PtAgTlH6 in P312, #149 was studied in r2SCAN+SOC, where its energy separation of the spin-split valence bands equals 280 meV and its magnitude of the conduction-band spin splitting equals 220 meV. Within r2SCAN+SOC, RaSnF4 in P4/nmm is found to have an energy separation of the spin-split valence bands of 0.00 meV, a valence-band spin-splitting constant of 0.00 eV Å, a magnitude of the conduction-band spin splitting of 0.00 meV and a linear spin-splitting coefficient of the conduction band of 0.00 eV Å. BaSrTiSe4 in P21/m, #11 was studied in r2SCAN+SOC, where its energy separation of the spin-split valence bands equals 0.00 meV, its valence-band spin-splitting constant equals 0.00 eV Å, its magnitude of the conduction-band spin splitting equals 0.00 meV and its linear spin-splitting coefficient of the conduction band equals 0.00 eV Å. Within r2SCAN+SOC, Sr2SnO2S2 in C2/m, #12 is found to have an energy separation of the spin-split valence bands of 0.00 meV, a valence-band spin-splitting constant of 0.00 eV Å, a magnitude of the conduction-band spin splitting of 0.00 meV and a linear spin-splitting coefficient of the conduction band of 0.00 eV Å. K2TiI2Cl4 in I4/mmm was studied in r2SCAN+SOC, where its energy separation of the spin-split valence bands equals 0.00 meV, its valence-band spin-splitting constant equals 0.00 eV Å, its magnitude of the conduction-band spin splitting equals 0.00 meV and its linear spin-splitting coefficient of the conduction band equals 0.00 eV Å. YAgS2 in R-3m, #166 was studied in r2SCAN+SOC, where its energy separation of the spin-split valence bands equals 0.00 meV, its valence-band spin-splitting constant equals 0.00 eV Å, its magnitude of the conduction-band spin splitting equals 0.00 meV and its linear spin-splitting coefficient of the conduction band equals 0.00 eV Å. K6AuBr5 in C2/m, #12 was studied in r2SCAN+SOC, where its energy separation of the spin-split valence bands equals 0.00 meV, its valence-band spin-splitting constant equals 0.00 eV Å, its magnitude of the conduction-band spin splitting equals 0.00 meV and its linear spin-splitting coefficient of the conduction band equals 0.00 eV Å. Within r2SCAN+SOC, HgGa2Br8 in C2/m, #12 is found to have an energy separation of the spin-split valence bands of 0.00 meV, a valence-band spin-splitting constant of 0.00 eV Å, a magnitude of the conduction-band spin splitting of 0.00 meV and a linear spin-splitting coefficient of the conduction band of 0.00 eV Å. Within r2SCAN+SOC, Tl2Pb2Se3 in C2/m, #12 is found to have an energy separation of the spin-split valence bands of 0.00 meV, a valence-band spin-splitting constant of 0.00 eV Å, a magnitude of the conduction-band spin splitting of 0.00 meV and a linear spin-splitting coefficient of the conduction band of 0.00 eV Å. CuCoGeS4 in Imma was studied in r2SCAN+SOC, where its energy separation of the spin-split valence bands equals 0.00 meV, its valence-band spin-splitting constant equals 0.00 eV Å, its magnitude of the conduction-band spin splitting equals 0.00 meV and its linear spin-splitting coefficient of the conduction band equals 0.00 eV Å. ordered KI0.25Br0.75 in Pm-3m, #221 was studied in r2SCAN+SOC, where its energy separation of the spin-split valence bands equals 0.00 meV, its valence-band spin-splitting constant equals 0.00 eV Å, its magnitude of the conduction-band spin splitting equals 0.00 meV and its linear spin-splitting coefficient of the conduction band equals 0.00 eV Å. Within r2SCAN+SOC, Tl3La2YS6 in C2/m, #12 is found to have an energy separation of the spin-split valence bands of 0.00 meV, a valence-band spin-splitting constant of 0.00 eV Å, a magnitude of the conduction-band spin splitting of 0.00 meV and a linear spin-splitting coefficient of the conduction band of 0.00 eV Å.